First-principles data

At the HISS level, HNaSb2Sr3 (#71) shows a theoretical Eg^dir of 1.864 eV.
At the HSEsol level, Pd substituting for Ru in Zr3RuRh2 (P4/mmm) (1 in 4) shows a density of states within about 0.4 eV of the Fermi energy of 0.619 states/eV per atom.
According to PBEsol, the (101) face of AgF2 (#140) (6.1 Å thick) has an E_vac − EF of 6.88 eV.
According to r²SCAN+rVV10, Ge substituting for Si in Ag2CdSiS4 (Pmn21) (1 in 4) has an energy of substitution of 1.07 eV.
According to PET-MAD-S 1.6 (machine-learned potential), HfZrSn (P4/nmm) has a ΔHf of -0.48 eV/atom.
At the PBEsol level, the (10-11) surface of Cr2Rh2C (R-3m) (9.3 Å film) shows a γ_surf of 2.66 J/m².
According to HSE06, a P_O center (site 3 of 4) in LiHZnCO4 (#31) (1 of 16 replaced) has a unit-cell edge length a of 3.336 Å, a unit cell dimension b of 5.516 Å, a c-axis length of 9.733 Å, a mean distance between the dopant and the closest atom of 1.823 Å and a lattice volume change on a per-atom basis of 5.605 %.
At the vdW-DF2 level, CoIr3Ni3Ru5 (#44) shows a net spin moment of 0.13 μ_B/atom.
At the rev-vdW-DF2 level, Al4CuPdSc2 (#38) shows a theoretical bandgap energy of 0.00 eV.
At the HSE03 level, Ag4Ba2GeSn3 (#115) shows a density of states within about 0.4 eV of the Fermi energy of 0.433 states/eV per atom.
At the r²SCAN+D3(BJ) level, a Se_Te center in Hf3Te2 (#139) (1 of 10 replaced) shows a density of states within about 0.4 eV of the Fermi energy of 0.494 states/eV per atom.
At the HSE06 level, a film, in (100) orientation, of CuTiW (about 8 Å thick, orientation given in the ordered crystal's axes, with silver in place of the outermost copper) shows a density of states within about 0.2 eV of the Fermi energy of 0.398 states/eV per atom, a near-EF spin polarization of 17.43 % and a largest local magnetic moment (spin contribution) of 0.942 μB.
At the LDA level, Br6Li2Ru (#162) shows a density of states within about 0.2 eV of the Fermi energy of 0.603 states/eV per atom, a near-EF spin polarization of -83.90 % and a largest local magnetic moment (spin contribution) of 1.281 μB.
According to r²SCAN+rVV10, a neutral Vac_Cl center in a sheet of CaCl2O4 (simulation box of 28 atoms) (remark: doubtful) has an ionization energy of 4.37 eV.
At the SevenNet-l3i5 (machine-learned potential) level, a Sc_Mg center in AlB2-type B2Mg (#191) (1 of 24 replaced) shows an energy of substitution of -2.11 eV.
At the HSE06 level, the (110) surface of BaGeAs2 (I-42d) (7.9 Å film) shows an E_vac − E_CBM of 2.53 eV.